crystal	symmetry	theory	remark	energy of mixing from LaTe and LaS in the Fm-3m structure [meV/atom]
La3Te2S	I4/mmm, tetragonal	WC	doubtful: the cell and its end members may not have kept one structure	65.00